{"formula": "monoclinic CuSn2Sb3", "sg": "Cc, No. 9", "xc": "r2SCAN, harmonic", "RMS displacement of Sn along one axis at 298 K (r2SCAN) [Å]": 0.1151}
{"formula": "černýite (Cu2CdSnS4)", "xc": "r2SCAN, harmonic", "RMS displacement of Sn along one axis at 298 K (r2SCAN) [Å]": 0.0949}
{"formula": "stannite Cu2HgSnS4", "xc": "r2SCAN, harmonic", "RMS displacement of Sn along one axis at 298 K (r2SCAN) [Å]": 0.0965}
{"formula": "Sn5W8O22", "sg": "P63/m", "case": "element: Sn", "xc": "r2SCAN, harmonic", "RMS displacement of Sn along one axis at 298 K (r2SCAN) [Å]": 0.089}